First-principles data

Meep, on PBEsol run on half-Heusler MgPdSb [#216], gap: HSE06, wavelength: 365, period: 100, width: 30, height: 150 finished: wire grid polarizer contrast ratio at 365 nm = 35.3 dB, WGP transmittance at 365 nm = 65 %
Meep, on r2SCAN+U with the gap of HSE06 run on Mn3Ga2O8 [C2/m] finished: wire grid polarizer contrast ratio at 365 nm = 1.3 dB, WGP transmittance at 365 nm = 94 %